First-principles data

- C$_{8}$H$_{12}$FeK$_{2}$N$_{12}$ (R-3, No. 148): r²SCAN+rVV10 mean phonon frequency (K) 118 cm-1, mean phonon frequency (Fe) 347 cm-1, mean phonon frequency (C) 803 cm-1, mean phonon frequency (N) 572 cm-1, mean phonon frequency (H) 1694 cm-1
- Gd(OH)2Cl (P21/m): r2SCAN mean phonon frequency (Gd) 126 cm-1, mean phonon frequency (O) 414 cm-1, mean phonon frequency (H) 1636 cm-1, mean phonon frequency (Cl) 157 cm-1
- Pd$_{5}$Mn$_{3}$ (Cmmm, No. 65): r2SCAN mean phonon frequency (Mn) 175 cm-1, mean phonon frequency (Pd) 137 cm-1
- alpha-CrPO4-type SrCo$_{2}$FeP$_{3}$O$_{12}$: r²SCAN+U mean phonon frequency (Sr) 118 cm-1, mean phonon frequency (Co) 207 cm-1, mean phonon frequency (Fe) 254 cm-1, mean phonon frequency (P) 637 cm-1, mean phonon frequency (O) 512 cm-1
- BaAl$_{2}$O$_{7}$B$_{2}$ (R32, No. 155): r2SCAN mean phonon frequency (Ba) 96 cm-1, mean phonon frequency (Al) 489 cm-1, mean phonon frequency (B) 918 cm-1, mean phonon frequency (O) 494 cm-1
- orthorhombic copper(II) sulfide (Cmcm, No. 63): r2SCAN mean phonon frequency (Cu) 127 cm-1, mean phonon frequency (S) 275 cm-1
- TaSr$_{2}$Li$_{3}$N$_{4}$ (Pnnm, No. 58): r2SCAN mean phonon frequency (Li) 414 cm-1, mean phonon frequency (Sr) 130 cm-1, mean phonon frequency (Ta) 185 cm-1, mean phonon frequency (N) 442 cm-1
- Al$_{20}$Cr$_{2}$Y (Fd-3m, No. 227): r2SCAN mean phonon frequency (Y) 126 cm-1, mean phonon frequency (Cr) 231 cm-1, mean phonon frequency (Al) 244 cm-1